Simulation summary

gaseous SiMe2F(NHSiMe3), name: fluorodimethyl(trimethylsilylamino)silane
functional: ωB97X-D3(BJ)
net atomic charge on the central Si from Hirshfeld population analysis: 0.47 e
Hirshfeld charge on each CH3 ligand: -0.07 e
Hirshfeld partial charge on fluorine: -0.22 e
Hirshfeld charge on the trimethylsilylamido ligand: -0.10 e

gaseous SiH3(NSi2H6)⁺, doublet, cation of: trisilylamine (TSA)
functional: ωB97X-D3(BJ)
net atomic charge on the central Si from Hirshfeld population analysis: 0.47 e
minimum q_Hirshfeld among terminal H ligands of the central Si atom: -0.03 e
highest Hirshfeld charge on a terminal H atom bonded to the central Si: -0.02 e
Hirshfeld charge on the disilylamido ligand: 0.60 e
Hirshfeld spin population on the central Si atom: 0.04
lowest Hirshfeld spin on a single terminal H at the Si centre: 0.00

gaseous Si(SiH3)F3⁻, doublet, anion of: trifluoro(silyl)silane
functional: ωB97X-D3(BJ)
remark: the ion is at best metastable
net atomic charge on the central Si from Hirshfeld population analysis: 0.21 e
Hirshfeld (stockholder) charge q on the silyl ligand: -0.40 e
lowest F Hirshfeld atomic charge: -0.29 e
highest Hirshfeld charge on any F atom: -0.26 e
Hirshfeld spin population on the central Si atom: 0.42
SiH3 group spin population (Hirshfeld): 0.48

gaseous i-Si4H10⁺, doublet, cation of: isotetrasilane
functional: ωB97X-D3(BJ)
net atomic charge on the central Si from Hirshfeld population analysis: 0.22 e
Hirshfeld charge q of the H atom bonded only to the central Si: -0.02 e
least positive Hirshfeld charge on one silyl ligand: 0.20 e
most positive Hirshfeld charge on one silyl ligand: 0.30 e
Hirshfeld spin population on the central Si atom: 0.41
Hirshfeld spin population on the terminal H atom bonded to the central Si: 0.01

gaseous Si(SiH3)3⁻, singlet, anion of: tris(silyl)silicon
functional: ωB97X-D3(BJ)
net atomic charge on the central Si from Hirshfeld population analysis: -0.31 e
Hirshfeld charge on each silyl ligand: -0.23 e

gaseous Si(CH2SiMe3)F3⁺, doublet, cation of: trifluoro(trimethylsilylmethyl)silane
functional: ωB97X-D3(BJ)
net atomic charge on the central Si from Hirshfeld population analysis: 0.62 e
Hirshfeld charge on the trimethylsilylmethyl ligand: 0.88 e
lowest F Hirshfeld atomic charge: -0.17 e
highest Hirshfeld charge on any F atom: -0.16 e
Hirshfeld spin population on the central Si atom: 0.00
Hirshfeld spin population on the trimethylsilylmethyl ligand: 1

gaseous Si2H6⁺, doublet, cation of: disilane
functional: ωB97X-D3(BJ)
net atomic charge on the central Si from Hirshfeld population analysis: 0.50 e
Hirshfeld charge of each terminal hydrogen attached directly to the central silicon: 0.00 e
Hirshfeld (stockholder) charge q on the silyl ligand: 0.50 e
Hirshfeld spin population on the central Si atom: 0.42
Hirshfeld spin population ρ_spin of each single-atom H substituent on the central Si: 0.03
SiH3 group spin population (Hirshfeld): 0.50

gaseous SiCl2(OSiH3)⁻, singlet, anion of: dichloro(siloxo)silicon
functional: ωB97X-D3(BJ)
net atomic charge on the central Si from Hirshfeld population analysis: 0.03 e
lowest Cl Hirshfeld atomic charge: -0.33 e
highest Hirshfeld charge on any Cl atom: -0.31 e
Hirshfeld charge on the siloxo ligand: -0.39 e

gaseous SiF2(OSiMe3)⁻, singlet, anion of: difluoro(trimethylsiloxo)silicon
functional: ωB97X-D3(BJ)
net atomic charge on the central Si from Hirshfeld population analysis: 0.00 e
lowest F Hirshfeld atomic charge: -0.29 e
highest Hirshfeld charge on any F atom: -0.28 e
Hirshfeld charge on the trimethylsiloxo ligand: -0.42 e

gaseous SiH(OSiH3)⁺, doublet, cation of: hydrido(siloxo)silicon
functional: ωB97X-D3(BJ)
net atomic charge on the central Si from Hirshfeld population analysis: 0.83 e
Hirshfeld charge q of the H atom bonded only to the central Si: 0.05 e
Hirshfeld charge on the siloxo ligand: 0.12 e
Hirshfeld spin population on the central Si atom: 0.71
Hirshfeld spin population on the terminal H atom bonded to the central Si: 0.18
Hirshfeld spin population on the siloxo ligand: 0.11

gaseous (SiH3)2O⁺, doublet, cation of: disiloxane
functional: ωB97X-D3(BJ)
net atomic charge on the central Si from Hirshfeld population analysis: 0.59 e
minimum q_Hirshfeld among terminal H ligands of the central Si atom: 0.00 e
highest Hirshfeld charge on a terminal H atom bonded to the central Si: 0.09 e
Hirshfeld charge on the siloxo ligand: 0.32 e
Hirshfeld spin population on the central Si atom: 0.12
lowest Hirshfeld spin on a single terminal H at the Si centre: 0.02

gaseous Si(SiMe3)F2⁻, singlet, anion of: difluoro(trimethylsilyl)silicon
functional: ωB97X-D3(BJ)
net atomic charge on the central Si from Hirshfeld population analysis: -0.13 e
Hirshfeld charge on the trimethylsilyl ligand: -0.28 e
Hirshfeld atomic charge of each F: -0.29 e

gaseous Si(SiMe3)F3, name: trifluoro(trimethylsilyl)silane
functional: ωB97X-D3(BJ)
net atomic charge on the central Si from Hirshfeld population analysis: 0.46 e
Hirshfeld charge on the trimethylsilyl ligand: 0.13 e
Hirshfeld atomic charge of each F: -0.20 e

gaseous SiH2(NSi2H6)⁺, singlet, cation of: (disilylamido)dihydridosilicon
functional: ωB97X-D3(BJ)
net atomic charge on the central Si from Hirshfeld population analysis: 0.71 e
Hirshfeld charge of each terminal hydrogen attached directly to the central silicon: 0.01 e
Hirshfeld charge on the disilylamido ligand: 0.26 e

gaseous Si(SiH3)2⁺, doublet, cation of: bis(silyl)silicon
functional: ωB97X-D3(BJ)
net atomic charge on the central Si from Hirshfeld population analysis: 0.46 e
Hirshfeld charge on each silyl ligand: 0.27 e
Hirshfeld spin population on the central Si atom: 0.74
Hirshfeld spin population on each silyl ligand: 0.13

gaseous Si(SiH3)Cl⁺, doublet, cation of: chloro(silyl)silicon
functional: ωB97X-D3(BJ)
net atomic charge on the central Si from Hirshfeld population analysis: 0.55 e
Hirshfeld (stockholder) charge q on the silyl ligand: 0.36 e
Hirshfeld partial charge on chlorine: 0.09 e
Hirshfeld spin population on the central Si atom: 0.62
SiH3 group spin population (Hirshfeld): 0.27
Hirshfeld spin density on Cl: 0.11